First-principles data

| Formula | Symmetry | Method | Result |
|---|---|---|---|
| CsMgCrF6 | P312 | r²SCAN+U shifted to the HSE06 gap | direct optical absorption onset E_onset at 1 μm⁻¹ 5.97 eV; calculated absorption threshold measured from the band-gap energy 0.05 eV; direct optical absorption onset E_onset at 10 μm⁻¹ 8.42 eV; direct absorption coefficient at 589 nm 0.00 per μm; ideal solar cell efficiency for a 0.5 μm thick absorber with direct absorption only 0.0 % |
| La₂Ni₂In | P4/mbm | r²SCAN | Ni NQCC (absolute value) 23.8 MHz; frequency of the uppermost Ni NQR line 11.9 MHz; electric field gradient (EFG) V_zz at indium nuclei 5.77 ×10²¹ V/m²; η of the EFG at In 0.01; In NQCC (absolute value) 108 MHz; frequency of the uppermost In NQR line 18.0 MHz |